- InGaZnO$_{4}$ in a low-density amorphous state at 5.53 g/cm³, Ga atom (neighbours O at 1.81, 1.83, 1.84 and 1.86 Å; nearest metal Zn at 3.03 Å), pristine structure from quench run 1: HSE06 ΔSCF on r2SCAN geometries (remark: not checked against measurements; a learned potential made the glass) core-level Ga 2p binding-energy shift (relative to its element's mean in the defect-free film) -0.73 eV